DFT results

WSnS4 (Pmmn), sheet, 3 layers by optB86b-vdW → density of states N(E) averaged over approximately EF ± 0.2 eV 0.329 states/eV per atom
Zr2C (R-3m), (11-20) facet, 5.0 Å thick by DFT (LDA) → density of states N(E) averaged over approximately EF ± 0.2 eV 1.024 states/eV per atom